DFT results

Formula & Space group & System & Method & Remark & Result \\
\hline
m-hafnium oxide & - & niobium–scandium complex (Nb_{Hf}–Sc_{Hf}), charge +1, spin 1/2, about C1 symmetry, nucleus: Nb with 7 O at 1.88 to 2.28 Å, part of the defect, 4.27 Å from the atom with the most spin & PBEsol on HSE06 geometries & transition-metal guests' couplings missed their lab check & ⁹³Nb isotropic hyperfine coupling constant -1.18 MHz; dipolar ⁹³Nb hyperfine coupling T (A∥ = A_iso + 2T) 0.00 MHz \\
aqueous-phase scission of the silicon–oxygen bond in Si(OH)F₂-OSiH₃ (a molecular model for SiO₂) by HF & - & no further explicit waters, etchant at 1 mol/L, associative path & ωB97M-V/SMD//B3LYP-D4 & this method missed its lab check & G_rel of the reactant complex (RC) at 25 °C, with the infinitely separated reactants set to zero 9.9 kJ mol⁻¹; G_rel of the Si–F bond-forming, H-transfer transition state TS1 (25 °C, zero at separated reactants) 94.9 kJ mol⁻¹; Gibbs free energy of the first intermediate (adduct) relative to the separated reactants at 25 °C 1.9 kJ mol⁻¹; ΔG(separated reactants → TS2) at 25 °C (H transfer) 92.7 kJ mol⁻¹; ΔG(separated reactants → adduct Int2) at 25 °C 17.5 kJ mol⁻¹; G_rel of the product complex (25 °C, reference: infinitely separated reactants) 1.8 kJ mol⁻¹ \\
the reaction HfF4* + Si* → HfF3* + SiF* on Si-terminated HfSi(210) (axes b < c < a) & - & - & r2SCAN+rVV10//rev-vdW-DF2 & the same calculation in rev-vdW-DF2 missed its lab check; the saddle is only one stage's, and another may be higher; the barrier may be too low, as DFT didn't follow the whole path; DFT didn't follow the whole path & reaction barrier referenced to the separately adsorbed reactants 1.36 eV \\
NH₂ on fluorinated bixbyite In₂O₃(111) (3.4 bridging F/nm²) & - & coverage 0.56 per nm², intact & ωB97M-V//r2SCAN+rVV10 & not checked against measurements & E_slab+ads − E_slab − E_ads,free -1.05 eV \\
BaF₂ (111) & - & reaction Ba* + pyridine(g) → Ba(py)* (py = pyridine) at a top Ba atom (originally bonded to 7 F), 1.48 nm² cell & HSE06-D3(BJ)//r2SCAN+rVV10 & not checked against measurements & reaction energy of ligand uptake -0.62 eV \\
reaction Si2Cl6* → 2 SiCl3* on Si-terminated CoSi2(111) precovered with 2.7 Me-amd per nm² & - & 1.49 nm² cell, Me-amd: N,N'-dimethylacetamidinate & harmonic transition-state theory on RPBE//rev-vdW-DF2 & the layer has a lower arrangement that the search missed; the barrier may be too low, as DFT didn't follow the whole path; may be too fast, as any rise to the separated fragments isn't counted & log10(reaction probability per collision from the gas) at 300 °C, site blocking by the layer ignored -17.5 \\
Zr & P63/mmc & C trapped at a vacancy, C next to 6 Zr, including the vacancy's formation, C taken from diamond & DFT-r2SCAN & not checked against measurements; a site further from the vacancy may bind it more & solution energy without ZPE correction 0.38 eV \\
Si(111) with an overlayer of Si₃N₄ & - & N vacancy (charge -1; 1.2 Å into the amorphous Si3N4 from the interface; nearest its centre are Si at 1.6 Å, Si at 1.7 Å and Si at 2.1 Å) in a stack & PBEsol on HSE06 geometries & atoms' shifts narrowly missed their lab check; one small model of the interface & defect-induced Si 2p BE shift in the initial-state approximation (one atom, 1.6 Å from the defect center) -0.57 eV; defect-induced Si 2p BE shift in the initial-state approximation (one atom, 1.7 Å from the defect center) -0.06 eV; defect-induced Si 2p BE shift in the initial-state approximation (one atom, 2.1 Å from the defect center) -1.10 eV; defect-induced N 1s BE shift in the initial-state approximation (one atom, 2.6 Å from the defect center) 0.09 eV; defect-induced N 1s BE shift in the initial-state approximation (one atom, 2.8 Å from the defect center) -0.26 eV; defect-induced Si 2p BE shift in the initial-state approximation (one atom, 2.8 Å from the defect center) -0.25 eV \\
near-interface Ga dangling bond (three N neighbours) with an extra H, SiO₂ on polar-face Al₀.₂₅Ga₀.₇₅N & - & 0.6 Å into the Al0.25Ga0.75N from interface 1, the metal face, (0001), of Al0.25Ga0.75N against SiO2 & DFT-HSE06 & one site in one model; a lower structure may be missing; a form with H as a separate proton is probably lower; not checked against measurements & binding energy of H referenced to interstitial H (4.8 Å into Al₀.₂₅Ga₀.₇₅N), Fermi energy at the VBM of Al₀.₂₅Ga₀.₇₅N, positive = bound -3.10 eV \\
amorphous Al₂O₃ surface with F at an areal density of 7.2 atoms/nm² & - & C atom (bonded to 2 C and F; one of 2 alike) of intact adsorbed hexafluorobutadiene, coverage 0.90 per nm² & HSE06 ΔSCF on r2SCAN+rVV10 geometries & its lab check passed, but had no case like this; one small patch, and a learned potential made the glass; the surface is metastable, as it has a lower form & C 1s core-level binding energy (CLBE, from the surface's pre-adsorption vacuum level, aligned to one measured peak) 294.49 eV \\
Pca2_1 Hf₀.₅Zr₀.₅O₂(111) ferroelectric capacitor with Rh(111) electrodes under short-circuit boundary conditions & - & 6 cation planes thick, ordered alloy, fcc Rh strained to fit the film, abrupt single-domain model, polarization counted from cubic fluorite, with 1/2 F added for each outermost cation at its top interface, polarized toward the top interface, at the interface that the polarization points toward & r2SCAN+rVV10 & not checked against measurements; the film became distorted at an interface; the film reconstructed here & interfacial separation (outermost film cations to first electrode plane) 3.10 Å; buckling of the interfacial electrode plane 0.24 Å; areal charge density σ of the nearer electrode half from Bader analysis 1.09 e/nm²; ⟨q_Bader⟩ of the film's outermost F atoms -0.76 e; ⟨q_Bader⟩ of the film's outermost O atoms -1.26 e; Δz_max of the film's F beyond its outermost cations 1.18 Å \\
Si on Zr's site in amorphous Cu50Zr50 & - & mean over sites & DFT-r2SCAN & not checked against measurements; a learned potential made the glass; only 1 site gave a value & E_sub with μ_Si and μ_Zr set to the bulk elements -0.23 eV \\
a-In-Zn-O (cation ratio In:Zn = 5:1) & - & O atom (neighbours In at 2.10 Å (which has 5 O), In at 2.13 Å (6 O), Zn at 2.14 Å (5 O), In at 2.18 Å (5 O)), defect-free, quenched sample 7 & DFT-r2SCAN & not checked against measurements; a learned potential made the glass & O 1s binding energy shift without final-state effects, relative to the O average in the defect-free film -0.44 eV \\
a-In-Ga-O (cation ratio In:Ga = 3:1) & - & O atom (bonded to 2 In and 1 Ga at 1.82 to 2.17 Å) (the higher in coupling of 2 such), defect-free, quenched sample 6 & HSE06 on r2SCAN geometries & such values missed their lab check; a learned potential made the glass & ¹⁷O C_Q 6.49 MHz \\
α-quartz SiO2(10-10) with 7.6 vicinal silanols per nm², after adsorbing 3.1 HF per nm² & - & 1.31 nm² cell & HSE06//r2SCAN+rVV10 & - & vacuum level shift relative to the unmodified surface, referenced to the electrostatic potential deep in the slab -0.32 eV \\
polar orthorhombic HfO₂ (space group Pca2_1) with 12.5% of the cations replaced by Y and 6.25% by W & - & stress-free, one quasi-random Hf26Y4W2O64 cell, uniform polarization reversal through the tetragonal structure & HSE06 on r2SCAN+rVV10 geometries & - & computed bandgap energy (at the transition state) 3.97 eV \\
O diffusion along the Σ5 (001) twist grain boundary in bcc Mo & - & - & RPBE & the same calculation in r2SCAN missed its lab check & Arrhenius activation energy for diffusion along [310], including any point-defect formation term 0.88 eV; Arrhenius activation energy for diffusion along [1̄30], including any point-defect formation term 0.88 eV \\
the gas-phase oxidative addition IrH(CO)3 + HI → IrH2I(CO)3 & - & - & ωB97M-V//ωB97X-D3(BJ) & - & κ_Eckart (highest TS, 100 °C) 1; κ_Eckart (highest TS, 200 °C) 1; κ_Eckart (highest TS, 300 °C) 1; κ_Eckart (highest TS, 400 °C) 1 \\
bare Si0.5Ge0.5(100), with buckled dimers (p(2×2)) & - & As atom (bonded to 3 H, and to Si of the surface) of intact adsorbed AsH3, coverage 0.82 per nm² & r2SCAN on r2SCAN+rVV10 geometries & one random arrangement of the alloy; at best metastable, as a reacted form is lower & Bader effective charge of arsenic in the ground state 0.56 e; q_Bader(As) with the core hole (hole charge included) 0.30 e; adsorbate Bader electron gain in the core-hole state (overstates charge transfer) 0.49 \\
transformation of Si(OH)₃(Si(GeH₃)₂(SiH₃)) into SiF(OH)₃ and SiH(GeH₃)₂(SiH₃) by reaction with HF under aqueous conditions & - & undissociated molecules at 1 mol/L in pure water, no explicit solvent & PBE0-D3(BJ)/SMD//B3LYP-D4 & checked against only a few measurements; the continuum hydrates HF too weakly & Gibbs free energy of reaction at 25 °C -127.6 kJ mol⁻¹ \\
Ta2C & P-3m1 & B migration by the interstitial mechanism & RPBE on rescaled r2SCAN geometries & not checked against measurements; a lower path may have been missed & energy barrier to diffusion parallel to the (001) plane uncorrected for zero-point vibrations 3.64 eV; ZPE-corrected (001) in-plane migration barrier (ZPE from r2SCAN) 3.60 eV \\
NH₂/NH-terminated amorphous Si₃N₄ after structural rearrangement & - & one impact of a neutral 50 eV Ar atom, incident along the normal, on a line that passes 1.32 Å from N 3.1 Å below the top and 1.86 Å from N 2.8 Å below the top, slab at 0 K, at the moment of the greatest force on the projectile & r2SCAN+rVV10 on r2SCAN geometries & not checked against measurements; one trajectory, not a mean; a learned potential made the glass & potential energy relative to the slab at rest and the projectile at infinity 25.58 eV \\
extra cobalt atom in compacted amorphous SiO₂ & - & mean over cells' lowest sites & PBEsol on r2SCAN geometries & not checked against measurements; the glass is a bond-switching model & double donor level (+2/+1) above Ev 1.75 eV; donor level (+1/0) above Ev 3.45 eV; acceptor ionization energy (0/-1) 4.17 eV \\
CH₂C(C)CH* → CH₂CC* + CH* step on Al-terminated D0₂₃ ZrAl₃(110) & - & - & r2SCAN+rVV10//rev-vdW-DF2 & not checked against measurements & ΔE_rxn (species adsorbed separately) 0.43 eV \\
wurtzite ZnO & P63mc & P on O's site, net spin 0 μB at charge +7 and 1 μB at charge +6 & HISS & it has rearranged away from the named sites; the same atoms are lower as another defect; an unsure charge correction & configuration-coordinate difference ΔQ between the q = +7 and q = +6 equilibrium geometries 9.65 amu^½ Å; maximum atomic displacement between charge states +7 and +6 0.82 Å \\
gas-phase oxidative addition Ir(EtCp)(CO) + CH3OH → IrH(CH3O)(EtCp)(CO) & - & - & r2SCAN-D4//ωB97X-D3(BJ) & the same calculation in ωB97M-V missed its lab check on activation energies; strong spin-orbit coupling is left out & Δ‡H at 298 K (singlet PES, referenced to separated reactants) -53.4 kJ mol⁻¹ \\
Si(111), with one OH on each top Si atom & - & ordered monolayer of the aminosilane C8H21NSi (O-H* + R-SiMe2(NMe2) → O-SiMe2R* + HNMe2, R = butyl), 2.23 molecules per nm², 2 per cell & r2SCAN+rVV10 on rev-vdW-DF2 geometries & not checked against measurements & average reaction energy per adsorbate (uncoated surface and gas as reference, negative = favourable) -1.08 eV \\
a-In–Ga–Zn–O with cation ratio In:Ga:Zn = 1:3:6 & - & O atom (bonded to 1 In, 1 Ga and 1 Zn at 1.81 to 2.11 Å), defect-free, quenched sample 6 & HSE06 on r2SCAN geometries & such values missed their lab check; a learned potential made the glass & ¹⁷O C_Q 4.72 MHz \\
Hf at the Cu(111)/Ta₂N(0001) coincidence interface (trigonal Ta₂N, Ta-terminated) & - & one solute atom per 0.72 nm², matched at 13:9 surface cells, rotated by 13.9°, Ta2N strained by -1.2% and -1.2% & DFT-r2SCAN & not checked against measurements; an idealized interface, with no sites tried inside the Ta2N; the conductor would break within itself first & fracture-surface segregation energy of a solute in Cu, from a bulk substitutional site to the Cu fracture surface, negative if bound -0.23 eV \\
SiH₃Cl(ads) → SiH₃(ads) + Cl(ads) on Ni-terminated δ-Ni₂Si(100) (axes b < a < c), Si-precovered at 13.4 nm⁻² & - & 1.05 nm² cell & harmonic transition-state theory on r2SCAN+rVV10//rev-vdW-DF2 & the same calculation in rev-vdW-DF2 missed its lab check on clean surfaces' barriers & log10 of the forward rate coefficient in s⁻¹ at 200 °C 6.2; log10 of the forward rate coefficient in s⁻¹ at 300 °C 7.2; log10 of the forward rate coefficient in s⁻¹ at 400 °C 7.9; log10 of the reaction probability per gas-surface collision at 300 °C -4.5 \\
a 5-atom Zn cluster on bare Ge(100), with buckled dimers (p(2×2)) & - & lowest heaped or upright form & r2SCAN+rVV10 & - & min. d(Zn–Zn), intracluster 2.40 Å; distance to the nearest surface Ge atom 2.42 Å; cluster net charge from Bader analysis 0.81 e; net spin magnetization of the cluster by Hirshfeld partitioning 0.0 μ_B; cluster–support adhesion energy, E_adh (gas-phase cluster fixed in the adsorbed geometry as reference, positive for binding) 5.44 eV \\
regular Ge-Ge bond near the nitrided GeO₂/Ge(001) interface & - & 1.1 Å into the Ge from interface 2, total charge 0, reaction: among the atoms of Ge-Ge + NH3, a step that breaks Ge-N, Ge-Ge and N-H and forms Ge-H, Ge-H, Ge-O and Ge-N & RPBE & one path at one site in one model; a more direct path may be much lower; an end point may not be fully relaxed; more than one step, with one saddle converged; not checked against measurements & activation energy of the reverse reaction 0.87 eV \\